| Formula | System | Functional | Remark | Result |
|---|---|---|---|---|
| V_Si near the Si$_2$N$_2$O/Si(001) interface | 7.8 Å on the Si side of interface 1, site bonded to 4 Si atoms | HISS | one site in one model; a nearby site is lower; a lower state of another sort isn't counted; the same calculation in HSE06 missed its lab check | transition level above valence band of Si (+2/+1) 0.01 eV; transition level above valence band of Si (+1/0) 0.37 eV; transition level above valence band of Si (0/-1) 0.92 eV; transition level above valence band of Si (-1/-2) 1.35 eV |
| interstitial iron near the Si(001)/SiO$_2$ interface (model 2) | 1.5 Å into Si, measured from interface 1, 4 O bonds (q = +2), 6 Si bonds (q = -2) | r2SCAN | one site in one model; one charge is only metastable; includes a wider rearrangement of the stack; its rebonding leaves an atom further out short of a bond; the defect moves or rebonds away from this site | transition level above valence band of Si (-1/-2) 1.34 eV |
| P on Si's site with added H near the interface of HfO2 on Si(001) | 0.4 Å into the Si from interface 1, the upper (001) face of Si against HfO2 | HSE06 | one site in one model; a metastable level; the passivant doesn't stay bonded at the defect; includes a wider rearrangement of the stack; this method missed its lab check | transition level above valence band of Si (+2/+1) 1.10 eV |
| interstitial B near the interface of HfO2/SiO2 on Si(001) (model 2) | 0.0 Å into the amorphous SiO2 from interface 3, the second interface of SiO2 with HfO2, bonded to 2 O at charge +3, bonded to 2 Hf + 1 O at charge -1 | TASK | one site in one model; one charge is only metastable; includes a wider rearrangement of the stack; the defect moves or rebonds away from this site; not converged with the cell's size; its depth differs with its charge; the same calculation in HSE06 missed its lab check | transition level above valence band of Si (+3/+1) -0.82 eV; transition level above valence band of Si (+2/+1) -1.40 eV; transition level above valence band of Si (+1/0) 2.68 eV; transition level above valence band of Si (+1/-1) 1.97 eV |
| a regular Si-Si bond with added 2 H near the interface of Si4O5N2 on Si(001) | 0.1 Å into the amorphous Si4O5N2 from interface 2 | HSE06 | one site in one model; one charge is only metastable; the passivant doesn't stay bonded at the defect; the defect moves or rebonds away from this site; includes a wider rearrangement of the stack; this method missed its lab check | transition level above valence band of Si (+1/0) -0.76 eV |
| V_Si near the Si$_3$N$_4$/Si(001) interface | 1.2 Å from interface 1 on the Si side | TASK | one site in one model; one charge is only metastable; the defect moves or rebonds away from this site; includes a wider rearrangement of the stack; its rebonding leaves an atom further out short of a bond; the same calculation in HSE06 missed its lab check | transition level above valence band of Si (+1/0) -1.82 eV |
| interstitial O near the interface of ZrO2/SiO2 on Si(001) | 1.5 Å into the amorphous SiO2 from interface 3, the second interface of SiO2 with ZrO2, bonded to 1 O + 1 Si at charge 0, bonded to 2 Si at charge -2 | HSE06 | one site in one model; one charge is only metastable; not converged with the cell's size; this method missed its lab check | transition level above valence band of Si (0/-1) -0.25 eV; transition level below conduction band of Si (0/-1) 1.37 eV; transition level above valence band of amorphous ZrO2 (0/-1) 3.05 eV; transition level below conduction band of amorphous ZrO2 (0/-1) 2.01 eV; transition level above valence band of amorphous SiO2 (0/-1) 3.58 eV; transition level below conduction band of amorphous SiO2 (0/-1) 3.89 eV |